TaVN2 in Pmn21; r2SCAN; formation energy -0.90 eV atom⁻¹